DFT results

Calculations on splitting of chemisorbed SiBr₂ into adsorbed SiBr and a bromine adatom on Si-terminated C54-type TiSi₂(111) with RPBE//rev-vdW-DF2 yield a reaction barrier measured from the adsorbed reactant of 0.42 eV and a transition-state energy referenced to the vapour-phase reactant of -0.84 eV.
Calculations on the band of the scissor of NH2 bonded to Hf and Si (the lower in wavenumber of 2 such; 2 modes per cell) at the reacting site after the step N-H* + Hf(OMe)4 → N-Hf(OMe)3* + MeOH on β-Si3N4(0001) with 6.0 NH2 and 6.0 NH per nm² (1.5 nm² cell) with rev-vdW-DF2 (remark: not checked against measurements; the product may have lower forms) yield an IR band intensity per simulation cell (electric field along the surface normal) of 30 km/mol.
Calculations on H₂O₂(a) → OOH(a) + H(a) on the Cu(111) facet with rev-vdW-DF2 (remark: not checked against measurements) yield a reaction energy for separately adsorbed reactants and products of -0.10 eV.
With PBE0-D3(BJ)//ωB97X-D3(BJ), we obtain for the removal of NH₂ from gaseous BF(NH₂)₂ to leave BF(NH₂) (remark: not checked against measurements) a BDE at 0 K of 5.42 eV.
Calculations on L12 ZrRh₃ (r²SCAN geometry) with r²SCAN + SOC yield a ⟨vF⟩ of 5.59 ×10⁵ m/s.
Calculations on anatase TiO2 with 1 Sr for Ti and 2 interstitial H in 8 formula units (lowest arrangement found, stress-free, space group P2, the ideal anatase cell's axes a ≤ b, single domain at 0 K and fixed strain) with PBEsol (remark: the same calculation in r2SCAN+rVV10 missed its lab check) yield a minimum principal static relative permittivity of 24.9, an intermediate principal static relative permittivity of 34.5 and a static relative permittivity εr (maximum principal value) of 39.2.
With LDA, we obtain for Ga-doped polar orthorhombic ZrO₂ (Pca2₁) with Ga on 6.25% of cation sites and charge-compensating vacancies on 1.56% of O sites (biaxially strained (+3%) (001) film, one Zr₃₀Ga₂O₆₃ special quasi-random supercell, monodomain state, direction 1 the long axis and direction 3 the polar axis, with P measured from fluorite) (remark: not checked against measurements) a piezoelectric stress constant e33 of -2.19 C m⁻², a piezoelectric stress constant e31 of -2.28 C m⁻², a piezoelectric stress constant e32 of -1.91 C m⁻², a piezoelectric stress constant e15 of -0.48 C m⁻² and a piezoelectric stress constant e24 of 0.79 C m⁻².
Calculations on P42/nmc tetragonal ZrO₂, Ag on 6.25% of cation sites, compensating O vacancies on 4.69% of O sites (fully relaxed Zr₃₀Ag₂O₆₁ supercell, one special quasi-random structure) with r²SCAN+rVV10 (remark: not checked against measurements) yield a BH of 156 GPa and a GH of 53 GPa.
With transition-state theory on r²SCAN+rVV10, we obtain for the reaction Ge2H6 → GeH2(GeH3)* + H* (opening one of the surface's Si-O bonds) on dehydrated a-SiO₂ (1.4 free OH nm⁻², strained and exposed Si) (surface cell area 1.45 nm², p = 10 Pa) (remark: this method missed its lab check on sticking probabilities; one patch of a glass that a learned potential made; the product can fall back, so it assumes a further step that takes 1 s; the slab has a lower form) a log10 of the net rate per site in s⁻¹ at 150 °C, ignoring competing reactions of -2.9, a log10 of the net rate per site in s⁻¹ at 250 °C, ignoring competing reactions of -3.9, a log10 of the net rate per site in s⁻¹ at 350 °C, ignoring competing reactions of -5.3 and a log10 of the net rate per site in s⁻¹ at 450 °C, ignoring competing reactions of -6.3.
With transition-state theory on optB88-vdW//r²SCAN+rVV10, we obtain for the reaction BuSH → SBu* + H* (by S-H scission; BuSH = butanethiol) on Cu2O(100) with 5.6 bridging OH per nm² (a model of copper's native oxide) (1.43 nm² cell, gas at 10 Pa) (remark: r2SCAN+rVV10 missed its lab check on sticking probabilities; the product can fall back, so it assumes a further step that takes 1 s; with estimated vibrations) a log10 of the net rate per site in s⁻¹ at 150 °C, ignoring competing reactions of 1.0, a log10 of the net rate per site in s⁻¹ at 250 °C, ignoring competing reactions of 0.7, a log10 of the net rate per site in s⁻¹ at 350 °C, ignoring competing reactions of -0.4 and a log10 of the net rate per site in s⁻¹ at 450 °C, ignoring competing reactions of -2.2.
Calculations on HfCl4 adsorbed on a full inhibitor layer of thiophene (bound by thiophene → C4H4S*; 2.5 per nm²), less one molecule per cell, on bare Ru(0001) (1.57 nm² cell) with optB88-vdW//r²SCAN+rVV10 (remark: not checked against measurements) yield a molecular E_ads, negative for exothermic adsorption of -1.41 eV.
Calculations on wurtzite ZnO ((0001) film at +2% biaxial strain, lowest unconstrained path found for polarization reversal in 48 formula units) with PBEsol (remark: not checked against measurements) yield a ferroelectric switching barrier of 52.3 meV per formula unit.
With r²SCAN+rVV10, we obtain for polar orthorhombic (Pca21) HfO2 with Sr on 6.25% of the cation sites and compensating vacancies on 3.12% of the O sites ((111) film at +2% biaxial strain, one quasi-random Hf30Sr2O62 cell, single domain, axis 1 the long one and 3 along the polarization as counted from fluorite) (remark: not checked against measurements; the polar phase is strongly distorted) an elastic constant C44 of 78 GPa, an elastic constant C55 of 58 GPa and an elastic constant C66 of 62 GPa.
With HSE06, we obtain for interstitial H near the interface of pseudomorphic Si0.75Ge0.25 on Si(001) (1.3 Å into the Si from interface 1, bonded to 2 Si at charge +1, bonded to 1 Si at charge -1) (remark: one site in one model; a metastable level; this method missed its lab check) a (+1/0) charge transition level above the VBM of Si₀.₇₅Ge₀.₂₅ of 0.67 eV, an E_CBM(Si₀.₇₅Ge₀.₂₅) − ε(+1/0) of 0.25 eV, a (+1/0) charge transition level above the Si VBM of 0.93 eV, a CTL (+1/0) depth below the Si CBM of 0.20 eV, a (0/-1) charge transition level above the VBM of Si₀.₇₅Ge₀.₂₅ of 0.37 eV and an E_CBM(Si₀.₇₅Ge₀.₂₅) − ε(0/-1) of 0.54 eV.
With r²SCAN+rVV10//rev-vdW-DF2, we obtain for the reaction SiOH* → OH* + Si* on Si-terminated hexagonal MoSi2(10-11) (remark: the same calculation in rev-vdW-DF2 missed its lab check) a reaction barrier measured from the adsorbed reactant of 0.99 eV.
With rev-vdW-DF2, we obtain for a single Mo adatom on bare NiSi(010), in the setting Pnma, whose b is the shortest axis (remark: the same calculation in r2SCAN+rVV10 missed its lab check on barriers; the thin slab distorts; the surface is metastable, as it has a lower form) a hopping barrier along the easiest diffusion direction of 2.069 eV.
Calculations on the model's only O atom bonded to one Al and one Ga in the amorphous Al2O3 in a stack of Al₂O₃ on the cation-terminated In₀.₅Ga₀.₅As(001) surface with PBEsol on HSE06 geometries (remark: atoms' shifts narrowly missed their lab check; one small model of the interface; the alloy is an ordered stand-in) yield an initial-state XPS shift of the O 1s line relative to its mean position within the amorphous Al₂O₃ of -0.28 eV.
With optB88-vdW//rev-vdW-DF2, we obtain for IrF* → Ir* + F* on B-precovered Ir(211) (16.4 B/nm²) (lateral cell area: 1.09 nm²) (remark: this method puts whole depositions too far uphill; the surface itself rearranges; an adsorbed state may be short-lived) a reaction energy for separately adsorbed reactants and products of -1.00 eV.
With r²SCAN+rVV10, we obtain for the (11-20) surface of α (corundum, R-3c) Al2O3 (with water at a chemical potential of -1.0 eV from a free molecule's energy at 0 K, lowest termination found) (remark: not checked against measurements) a water coverage of 11.3 H2O per nm².
With DD-PBE0 on HSE06 geometries, we obtain for a H interstitial adjacent to a vacancy on the As sublattice (Hᵢ–V_As) in zinc-blende gallium arsenide in F4̄3m, no. 216 (charge -1, spin 1/2, about C1 symmetry, nucleus: Ga with 4 As at 2.45 to 2.46 Å, 4.13 Å from the atom with the most spin) (remark: this charge is never the stable one; the isotropic part lacks core polarization) an isotropic hyperfine parameter a(⁶⁹Ga) of 144 MHz and a dipolar hyperfine coupling T(⁶⁹Ga) (A∥ = A_iso + 2T) of 6.50 MHz.
With r2SCAN, we obtain for an O atom (bonded to 3 In and 1 Zn; 2.75 Å from the defect) at an O vacancy holding two H (charge 0; as two H on metals; the missing O was bonded to 3 In and 1 Ga; nearest metals Ga at 1.7 Å, In at 2.1 Å, In at 2.3 Å, In at 2.6 Å and Zn at 3.4 Å) in glassy InGaZnO₄ (remark: not checked against measurements; a learned potential made the glass; with the core hole its sign may differ) an O 1s binding energy shift in the initial-state approximation, relative to the O mean in the pristine film of -0.21 eV and a change in the atom's initial-state O 1s binding energy on introducing the defect of 0.30 eV.
Calculations on the aqueous reaction NH3 + SiF2(OH)(OSiH3) → SiF2(OH)(NH2) + SiH3(OH) (undissociated molecules at 1 mol/L in pure water, no explicit solvent) with ωB97M-V/SMD//B3LYP-D4 (remark: checked against only a few measurements) yield a ΔG_rxn at 25 °C of 37.9 kJ mol⁻¹ and an electronic reaction energy of 44.1 kJ mol⁻¹.
Calculations on the reaction Rh(C2H4)2(acac)(g) → Rh(s) + CH2CO(g) + 2 C2H4(g) + C2H2(g) + CO(g) + 3/2 H2(g) (acac: acetylacetonate) with r²SCAN+rVV10//rev-vdW-DF2 (remark: this method missed its lab check, putting depositions too far uphill) yield a reaction energy (electronic) of 6.36 eV, a reaction free energy ΔG(T = 200 °C, pi = 1 bar for each gas) of 1.67 eV, a reaction free energy ΔG(T = 300 °C, pi = 1 bar for each gas) of 0.84 eV and a reaction free energy ΔG(T = 400 °C, pi = 1 bar for each gas) of 0.01 eV.
With HSE06 on r²SCAN+rVV10 geometries, we obtain for zinc blende Al0.75Sc0.25N with Ca on 2.08% of the cation sites and Hf on 2.08% of the cation sites (stress-free, one quasi-random Al34Sc12HfCaN48 cell) (remark: not checked against measurements) a VBM relative to wurtzite, aligned at the anions of 0.28 eV and a ΔEc relative to wurtzite (anion-aligned) of -0.94 eV.